At the r²SCAN+rVV10 level, In2FeTe3Se (P1, triclinic) shows a hole mass (at 5° from a) of 1.4 m_e, a hole mass (at 21° from [10−1]) of 6.8 m_e and a hole mass (at 4° from the normal to the ac plane) of 32 m_e.
According to r²SCAN, Ta4SiB (P4/mcc) has a mean Bader basin volume (Ta) of 15.3 Å³, a mean Bader basin volume (Si) of 16.1 Å³ and a mean Bader basin volume (B) of 11.3 Å³.